Compound & Case & Functional & Remark & 50% accumulation frequency of the lattice thermal conductivity [THz] & Phonon MFP Λ at κ_cum/κL = 50% [nm] \\
\hline
zinc-blende silicon carbide & S atom occupying a C lattice site (SC), q = +2, defect density 1×10²⁰ cm⁻³, RTA at 300 K, without phonon-carrier scattering & r2SCAN + T-matrix and Boltzmann transport & this method missed its lab check on dopants that give free carriers; the defect's scattering is probably a little low; may not be converged in the phonon mesh & 3.6 & 1100 \\